[r2SCAN+rVV10] Li2GeSiO5 in Cm: average volume per atom = 13.8 A^3/atom